{"compound": "MoS2/PtSe2 van der Waals heterostructure", "method": "HSE06 with r²SCAN's spin-orbit shift", "calculated lower sheet's gap [eV]": 1.74, "calculated upper sheet's gap [eV]": 2.07}
{"compound": "GaS/GaSe van der Waals heterostructure", "method": "HSE06 with r²SCAN's spin-orbit shift", "calculated lower sheet's gap [eV]": 2.98, "calculated upper sheet's gap [eV]": 3.30}
{"compound": "Mo0.25W0.75Te2 on WSTe", "method": "HSE06 with r²SCAN's spin-orbit shift", "calculated lower sheet's gap [eV]": 1.65, "calculated upper sheet's gap [eV]": 1.22}
{"compound": "HfS2/BiOI van der Waals heterostructure", "method": "HSE06 with r²SCAN's spin-orbit shift", "calculated lower sheet's gap [eV]": 2.01, "calculated upper sheet's gap [eV]": 2.01}
{"compound": "WSSe/WSeS van der Waals heterostructure", "method": "HSE06 with r²SCAN's spin-orbit shift", "calculated lower sheet's gap [eV]": 1.90, "calculated upper sheet's gap [eV]": 1.90}
{"compound": "In2Se3-down/GaS van der Waals heterostructure", "method": "HSE06 with r²SCAN's spin-orbit shift", "calculated lower sheet's gap [eV]": 3.30, "calculated upper sheet's gap [eV]": 1.50}
{"compound": "PtTeSe/MoxW1−xTe2 (x = 0.25) van der Waals heterostructure", "method": "HSE06 with r²SCAN's spin-orbit shift", "calculated lower sheet's gap [eV]": 1.22, "calculated upper sheet's gap [eV]": 1.13}
{"compound": "ZrSe3/SnS2 van der Waals heterostructure", "method": "HSE06 with r²SCAN's spin-orbit shift", "calculated lower sheet's gap [eV]": 2.46, "calculated upper sheet's gap [eV]": 1.22}
{"compound": "PtSSe/PdS2 van der Waals heterostructure", "method": "HSE06 with r²SCAN's spin-orbit shift", "calculated lower sheet's gap [eV]": 2.21, "calculated upper sheet's gap [eV]": 2.11}
{"compound": "PbFI/BiTeCl van der Waals heterostructure", "method": "HSE06 with r²SCAN's spin-orbit shift", "calculated lower sheet's gap [eV]": 1.54, "calculated upper sheet's gap [eV]": 2.77}
{"compound": "HfSeS/WS2 van der Waals heterostructure", "method": "HSE06 with r²SCAN's spin-orbit shift", "calculated lower sheet's gap [eV]": 2.04, "calculated upper sheet's gap [eV]": 1.41}
{"compound": "BiTeCl on GaS", "method": "HSE06 with r²SCAN's spin-orbit shift", "calculated lower sheet's gap [eV]": 3.30, "calculated upper sheet's gap [eV]": 1.54}
{"compound": "MoSe2/ZrS2 van der Waals heterostructure", "method": "HSE06 with r²SCAN's spin-orbit shift", "calculated lower sheet's gap [eV]": 1.98, "calculated upper sheet's gap [eV]": 1.79}
{"compound": "PtO2/PbFI van der Waals heterostructure", "method": "HSE06 with r²SCAN's spin-orbit shift", "calculated lower sheet's gap [eV]": 2.77, "calculated upper sheet's gap [eV]": 3.43}
{"compound": "TiNBr/PtSe2 van der Waals heterostructure", "method": "HSE06 with r²SCAN's spin-orbit shift", "calculated lower sheet's gap [eV]": 1.74, "calculated upper sheet's gap [eV]": 1.60}
{"compound": "PtTeS on WS2", "method": "HSE06 with r²SCAN's spin-orbit shift", "calculated lower sheet's gap [eV]": 2.04, "calculated upper sheet's gap [eV]": 1.23}
{"compound": "WSSe/MoTe2 van der Waals heterostructure", "method": "HSE06 with r²SCAN's spin-orbit shift", "calculated lower sheet's gap [eV]": 1.37, "calculated upper sheet's gap [eV]": 1.90}
{"compound": "In2Se3-oct on InSe", "method": "HSE06 with r²SCAN's spin-orbit shift", "calculated lower sheet's gap [eV]": 2.39, "calculated upper sheet's gap [eV]": 1.50}
{"compound": "WTe2/HfSe2 van der Waals heterostructure", "method": "HSE06 with r²SCAN's spin-orbit shift", "remark": "unreliable, as it has next to no gap", "calculated lower sheet's gap [eV]": 1.13, "calculated upper sheet's gap [eV]": 1.14}
{"compound": "WSSe/MoTeS van der Waals heterostructure", "method": "HSE06 with r²SCAN's spin-orbit shift", "calculated lower sheet's gap [eV]": 1.49, "calculated upper sheet's gap [eV]": 1.90}
{"compound": "HfNI on BiITe", "method": "HSE06 with r²SCAN's spin-orbit shift", "calculated lower sheet's gap [eV]": 1.17, "calculated upper sheet's gap [eV]": 1.37}
{"compound": "HfSSe/PtTe2 van der Waals heterostructure", "method": "HSE06 with r²SCAN's spin-orbit shift", "remark": "unreliable, as it has next to no gap", "calculated lower sheet's gap [eV]": 0.646, "calculated upper sheet's gap [eV]": 1.41}